DFT results

SrZrSi2O7 (P21/c) by r²SCAN shifted to the HSE06 gap → refractive index in the long-wavelength limit 1.71, clamped-ion dielectric permittivity ε(∞) 2.94, index of refraction n for 589 nm light 1.73, zero-frequency electronic birefringence Δn(0) 0.008, birefringence at 589 nm 0.008, Abbe number 56
monoclinic Ba₂(H₂PO₃)₂(C₂O₄) (C2/c, no. 15) by r²SCAN+rVV10 shifted to the HSE06 gap → refractive index in the long-wavelength limit 1.65, clamped-ion dielectric permittivity ε(∞) 2.72, index of refraction n for 589 nm light 1.66, zero-frequency electronic birefringence Δn(0) 0.099, birefringence at 589 nm 0.106, Abbe number 63
La2NiIrO6 (P-1) by r²SCAN+U shifted to the HSE06 gap → refractive index in the long-wavelength limit 2.43, clamped-ion dielectric permittivity ε(∞) 5.92, index of refraction n for 589 nm light 2.36, zero-frequency electronic birefringence Δn(0) 0.211, birefringence at 589 nm 0.398, direct absorption edge (α = 1 μm⁻¹) 1.65 eV
monoclinic CsCoMo₂O₈ (C2/m, no. 12) by r²SCAN+U shifted to the HSE06 gap → refractive index in the long-wavelength limit 1.94, clamped-ion dielectric permittivity ε(∞) 3.75, index of refraction n for 589 nm light 1.99, zero-frequency electronic birefringence Δn(0) 0.016, birefringence at 589 nm 0.027, Abbe number 23
UBr3F (C2/m) by r²SCAN+rVV10 shifted to the HSE06 gap → refractive index in the long-wavelength limit 1.91, clamped-ion dielectric permittivity ε(∞) 3.64, index of refraction n for 589 nm light 1.96, zero-frequency electronic birefringence Δn(0) 0.113, birefringence at 589 nm 0.129, Abbe number 20
tetragonal Y₂MoO₆ (P4₂/mnm, no. 136) by r²SCAN shifted to the HSE06 gap → refractive index in the long-wavelength limit 2.21, clamped-ion dielectric permittivity ε(∞) 4.90, index of refraction n for 589 nm light 2.32, zero-frequency electronic birefringence Δn(0) 0.050, birefringence at 589 nm 0.042, Abbe number 15
triclinic NaTcCl₄ (P1̄, no. 2) by r²SCAN+rVV10 shifted to the HSE06 gap → refractive index in the long-wavelength limit 2.08, clamped-ion dielectric permittivity ε(∞) 4.33, index of refraction n for 589 nm light 2.20, zero-frequency electronic birefringence Δn(0) 0.091, birefringence at 589 nm 0.126, Abbe number 10
triclinic C₁₅H₁₄Br₂N₂O₃ (P1̄, no. 2) by r²SCAN+rVV10 shifted to the HSE06 gap → refractive index in the long-wavelength limit 1.86, clamped-ion dielectric permittivity ε(∞) 3.46, index of refraction n for 589 nm light 1.96, zero-frequency electronic birefringence Δn(0) 0.603, birefringence at 589 nm 0.760, Abbe number 10
BaInAlF6 (P3m1) by r²SCAN shifted to the HSE06 gap → refractive index in the long-wavelength limit 1.69, clamped-ion dielectric permittivity ε(∞) 2.87, index of refraction n for 589 nm light 1.73, zero-frequency electronic birefringence Δn(0) 0.026, birefringence at 589 nm 0.028, Abbe number 28
monoclinic KBaCuH₄ (P2₁/m, no. 11) by r²SCAN shifted to the HSE06 gap → refractive index in the long-wavelength limit 1.90, clamped-ion dielectric permittivity ε(∞) 3.60, index of refraction n for 589 nm light 1.99, zero-frequency electronic birefringence Δn(0) 0.071, birefringence at 589 nm 0.088, Abbe number 12
monoclinic C₅H₆AgNO₃ (P2₁, no. 4) by r²SCAN+rVV10 shifted to the HSE06 gap → refractive index in the long-wavelength limit 1.71, clamped-ion dielectric permittivity ε(∞) 2.92, index of refraction n for 589 nm light 1.73, zero-frequency electronic birefringence Δn(0) 0.103, birefringence at 589 nm 0.110, Abbe number 42
monoclinic AuSiAs (C2, no. 5) by r²SCAN shifted to the HSE06 gap → refractive index in the long-wavelength limit 4.25, clamped-ion dielectric permittivity ε(∞) 18.0, index of refraction n for 589 nm light 4.94, zero-frequency electronic birefringence Δn(0) 1.026, birefringence at 589 nm 1.345, direct absorption edge (α = 1 μm⁻¹) 1.16 eV
NaLiSiAs2 (C2/m) by r²SCAN shifted to the HSE06 gap → refractive index in the long-wavelength limit 2.89, clamped-ion dielectric permittivity ε(∞) 8.38, index of refraction n for 589 nm light 3.17, zero-frequency electronic birefringence Δn(0) 0.400, birefringence at 589 nm 0.236, direct absorption edge (α = 1 μm⁻¹) 0.91 eV
hexagonal ordered Ba₀.₅Ca₀.₅As (P6̄2m, no. 189) by r²SCAN+rVV10 shifted to the HSE06 gap → refractive index in the long-wavelength limit 2.78, clamped-ion dielectric permittivity ε(∞) 7.75, index of refraction n for 589 nm light 3.34, zero-frequency electronic birefringence Δn(0) 0.610, birefringence at 589 nm 1.263, direct absorption edge (α = 1 μm⁻¹) 1.60 eV
orthorhombic Dy₂SnS₅ (Pbam, no. 55) by r²SCAN shifted to the HSE06 gap → refractive index in the long-wavelength limit 2.89, clamped-ion dielectric permittivity ε(∞) 8.35, index of refraction n for 589 nm light 3.26, zero-frequency electronic birefringence Δn(0) 0.110, birefringence at 589 nm 0.228, direct absorption edge (α = 1 μm⁻¹) 1.56 eV
RbLiReBr6 (P-31c) by r²SCAN+rVV10 shifted to the HSE06 gap → refractive index in the long-wavelength limit 1.89, clamped-ion dielectric permittivity ε(∞) 3.58, index of refraction n for 589 nm light 1.97, zero-frequency electronic birefringence Δn(0) 0.027, birefringence at 589 nm 0.048, Abbe number 13
Ba16Re6O37 (C2/m) by r²SCAN shifted to the HSE06 gap → refractive index in the long-wavelength limit 2.17, clamped-ion dielectric permittivity ε(∞) 4.70, index of refraction n for 589 nm light 2.27, zero-frequency electronic birefringence Δn(0) 0.030, birefringence at 589 nm 0.037, direct absorption edge (α = 1 μm⁻¹) 3.28 eV
trigonal SrMn₂F₆ (P3̄1m, no. 162) by r²SCAN+U shifted to the HSE06 gap → refractive index in the long-wavelength limit 1.45, clamped-ion dielectric permittivity ε(∞) 2.11, index of refraction n for 589 nm light 1.46, zero-frequency electronic birefringence Δn(0) 0.014, birefringence at 589 nm 0.015, Abbe number 80
tetragonal BaSr₃Ti₄O₁₂ (P4/mmm, no. 123) by r²SCAN shifted to the HSE06 gap → refractive index in the long-wavelength limit 2.25, clamped-ion dielectric permittivity ε(∞) 5.04, index of refraction n for 589 nm light 2.34, zero-frequency electronic birefringence Δn(0) 0.001, birefringence at 589 nm 0.002, Abbe number 18
monoclinic CsK₂In₃Cl₆ (C2/m, no. 12) by r²SCAN+rVV10 shifted to the HSE06 gap → refractive index in the long-wavelength limit 1.87, clamped-ion dielectric permittivity ε(∞) 3.51, index of refraction n for 589 nm light 1.94, zero-frequency electronic birefringence Δn(0) 0.020, birefringence at 589 nm 0.023, Abbe number 17
orthorhombic CaAgAsO₄ (Cmcm, no. 63) by r²SCAN shifted to the HSE06 gap → refractive index in the long-wavelength limit 1.82, clamped-ion dielectric permittivity ε(∞) 3.32, index of refraction n for 589 nm light 1.85, zero-frequency electronic birefringence Δn(0) 0.044, birefringence at 589 nm 0.046, Abbe number 39
trigonal BiScV₂O₈ (P3̄m1, no. 164) by r²SCAN shifted to the HSE06 gap → refractive index in the long-wavelength limit 2.10, clamped-ion dielectric permittivity ε(∞) 4.43, index of refraction n for 589 nm light 2.18, zero-frequency electronic birefringence Δn(0) 0.096, birefringence at 589 nm 0.084, Abbe number 21
trigonal NaBiVCl₆ (P3̄1c, no. 163) by r²SCAN+U+rVV10 shifted to the HSE06 gap → refractive index in the long-wavelength limit 1.92, clamped-ion dielectric permittivity ε(∞) 3.69, index of refraction n for 589 nm light 1.98, zero-frequency electronic birefringence Δn(0) 0.064, birefringence at 589 nm 0.073, Abbe number 22
cubic TiFeRhAl (F4̄3m, no. 216) by r²SCAN shifted to the HSE06 gap → refractive index in the long-wavelength limit 4.91, clamped-ion dielectric permittivity ε(∞) 24.1, index of refraction n for 589 nm light 6.19, direct absorption edge (α = 1 μm⁻¹) 1.30 eV, calculated offset of the absorption onset above the band gap 0.01 eV, direct absorption edge (α = 10 μm⁻¹) 1.42 eV